Calculated properties

MoO3 (space group P1), neutral Mo vacancy (site 2 of 4), 32-atom cell by GGA-PBEsol -> mean outward shift of the defect site's first shell of neighbours -0.457 Å, largest shift of a host atom 2.369 Å
Zr₂MoRh (space group Fm-3m, cubic), neutral Mo-on-Rh antisite defect (MoRh), 32-atom host supercell by r2SCAN meta-GGA -> mean outward shift of the defect site's first shell of neighbours 0.025 Å, largest shift of a host atom 0.025 Å
Pb₂SnSeTe₂ (space group P1, triclinic), neutral Te-site vacancy (VTe) (site 2 of 4), 24-atom host supercell by GGA-PBEsol -> mean outward shift of the defect site's first shell of neighbours -0.118 Å, largest shift of a host atom 0.243 Å
Mg3ZnO4 (space group Imm2), neutral Zn vacancy, 32-atom cell by r2SCAN meta-GGA -> mean outward shift of the defect site's first shell of neighbours 0.132 Å, largest shift of a host atom 0.169 Å
AgCd₂GaS₂Se₂ (space group Pm, monoclinic), neutral S-site vacancy (VS) (next to 2 Cd and 2 Ga), 32-atom host supercell by r2SCAN meta-GGA -> mean outward shift of the defect site's first shell of neighbours -0.188 Å, largest shift of a host atom 1.050 Å
ordered Ga₀.₅Al₀.₅N (space group P4/nmm, tetragonal), neutral Al-site vacancy (VAl), 32-atom host supercell by r2SCAN meta-GGA -> mean outward shift of the defect site's first shell of neighbours 0.111 Å, largest shift of a host atom 0.226 Å
Nb₂Cr₃Al (space group R-3m, rhombohedral), neutral Al-on-Nb antisite defect (AlNb), 24-atom host supercell by r2SCAN meta-GGA -> mean outward shift of the defect site's first shell of neighbours -0.010 Å, largest shift of a host atom 0.052 Å
Y₂CrPt₃Si₄ (space group P-4m2, tetragonal), neutral Y-on-Pt antisite defect (YPt) (4-fold site), 30-atom host supercell by r2SCAN meta-GGA -> mean outward shift of the defect site's first shell of neighbours 0.213 Å, largest shift of a host atom 0.216 Å
ordered Ga₀.₄Al₀.₆N (space group R3m, rhombohedral), neutral N-site vacancy (VN) (site 1 of 5), 40-atom host supercell by r2SCAN meta-GGA -> mean outward shift of the defect site's first shell of neighbours -0.064 Å, largest shift of a host atom 0.075 Å
ScZnGaAl (space group Pmmm, orthorhombic), neutral Sc-on-Al antisite defect (ScAl), 32-atom host supercell by r2SCAN meta-GGA -> mean outward shift of the defect site's first shell of neighbours 0.054 Å, largest shift of a host atom 0.112 Å
In₃Ga₃Al₂N₈ (space group Pm, monoclinic), neutral In-on-Ga antisite defect (InGa) (site 3 of 3), 32-atom host supercell by r2SCAN meta-GGA -> mean outward shift of the defect site's first shell of neighbours 0.132 Å, largest shift of a host atom 0.152 Å
Y₃GeTe₂ (space group Immm, orthorhombic), neutral Y-site vacancy (VY) (site 1 of 2), 30-atom host supercell by r2SCAN meta-GGA -> mean outward shift of the defect site's first shell of neighbours 0.060 Å, largest shift of a host atom 0.193 Å